* gaseous Se(tBu)2, name: bis(tert-butyl)selenium: G0W0@ωB97X-D3(BJ)//ωB97X-D3(BJ) binding energy of occupied level 1, counted from the highest, with levels of like energy grouped 7.9 eV, binding energy of occupied level 2, counted from the highest, with levels of like energy grouped 9.8 eV, binding energy of occupied level 3, counted from the highest, with levels of like energy grouped 10.4 eV, binding energy of occupied level 4, counted from the highest, with levels of like energy grouped 12.0 eV, binding energy of occupied level 5, counted from the highest, with levels of like energy grouped 12.2 eV, binding energy of occupied level 6, counted from the highest, with levels of like energy grouped 13.2 eV
* gaseous SnMe3, name: trimethyltin: G0W0@ωB97X-D3(BJ)//ωB97X-D3(BJ) (remark: not checked against measurements) binding energy of occupied level 1, counted from the highest, with levels of like energy grouped 7.5 eV, binding energy of occupied level 2, counted from the highest, with levels of like energy grouped 9.9 eV, binding energy of occupied level 3, counted from the highest, with levels of like energy grouped 10.2 eV, binding energy of occupied level 4, counted from the highest, with levels of like energy grouped 13.8 eV, binding energy of occupied level 5, counted from the highest, with levels of like energy grouped 14.1 eV, binding energy of occupied level 6, counted from the highest, with levels of like energy grouped 14.4 eV